| compound | space group | case | functional | remark | γ_surf [J m-2] |
|---|---|---|---|---|---|
| (100)-oriented intermetallic ZrAu2 surface | No. 139 | 5.3 Å thick film | DFT-LDA | - | 2.5 |
| (010)-oriented Y2CrMoCSi2 surface | No. 8 | 7.4 Å thick film | HSE | doubtful: it includes the strain energy of another functional's geometry | 2.2 |
| (11-20)-oriented ordered Cd0.2Zn0.8Se0.4Te0.6 surface | No. 160 | 8.4 Å thick film | DFT-LDA | doubtful: it includes the strain energy of another functional's geometry | 0.3 |
| Pd2Au2Ag3 | C2/m | (001) surface, 12.5 Å film | r²SCAN+SOC | doubtful: it includes the strain energy of another functional's geometry | 1.2 |
| MgOsO4 (magnesium osmium oxide) | No. 65 | (010)-oriented surface, 16.2 Å thick film | r²SCAN | - | 0.9 |
| GaO (gallium oxide) | No. 71 | (010)-oriented surface, 7.9 Å thick film | PBEsol+D3 | doubtful: it includes the strain energy of another functional's geometry | 0.8 |
| (001)-oriented rock-salt KBr surface | No. 225 | 9.8 Å thick film | GGA-PBEsol | - | 0.1 |
| (110)-oriented β-PtO2 surface | - | 6.4 Å thick film | HSE12 | doubtful: it includes the strain energy of another functional's geometry | 1.7 |
| NiAs-type MgTe | P63/mmc | (11-20) surface, 10.5 Å film | revTPSS | doubtful: it includes the strain energy of another functional's geometry | 0.5 |
| Ac4CoCl5 | Immm | (100) surface, 6.0 Å film | vdW-DF2 | doubtful: it includes the strain energy of another functional's geometry | 0.5 |
| Hf2AgCu | P4mm | (110) surface, 14.1 Å film | GAM | doubtful: it includes the strain energy of another functional's geometry | 1.9 |
| Rh2Al3 | P-3m1 | (10-10) surface, 10.8 Å film | r²SCAN+SOC | doubtful: it includes the strain energy of another functional's geometry | 2.1 |